In the lab, Si (Fd-3m) shows a defect level below the conduction band of 0.62 eV (for Nb, donor, Nb implanted, junction space-charge techniques) and a defect level below the conduction band of 0.28 eV (for Nb, acceptor, Nb implanted, junction space-charge techniques). When Nb on Si's site in diamond cubic Si (Fd-3m) is calculated with HSE06 (remark: less sure for a partly filled d or f shell), the transition level above valence band (+1/0) is 0.34 eV, the transition level below conduction band (+1/0) is 0.81 eV, the transition level above valence band (0/-1) is 0.68 eV and the transition level below conduction band (0/-1) is 0.46 eV.

When the intralayer Se interstitial in freestanding monolayer 2H-WSe2 under 2% biaxial tensile strain is calculated with rev-vdW-DF2 (remark: the same atoms are lower as another defect; such values missed their lab check), the transition level above valence band (+1/0) is 0.45 eV, the transition level below conduction band (+1/0) is 0.92 eV, the transition level relative to the vacuum level (+1/0) is -4.96 eV, the transition level above valence band (0/-1) is 1.54 eV, the transition level below conduction band (0/-1) is -0.18 eV and the transition level relative to the vacuum level (0/-1) is -3.86 eV.

We ran r2SCAN on a N monovacancy in beta-Si3N4 (N site in a shell of 3 Si, mean radius 1.73 Å, charge states +3 and +2 with net moments of 0 μB and 1 μB respectively) (remark: one charge is never the lowest (negative U); this method missed its lab check) and found that its transition level above valence band (+3/+2) is 0.30 eV and its transition level below conduction band (+3/+2) is 4.69 eV.

We ran HSE06 on an Os substitutional on Al in AlN (energetically preferred configuration in each charge state) (remark: not checked against measurements) and found that its transition level above valence band (+1/0) is 3.20 eV, its pressure coefficient of the transition level's height above the valence band (+1/0) is 5 meV/GPa and its pressure coefficient of the transition level's depth below the conduction band (+1/0) is 39 meV/GPa.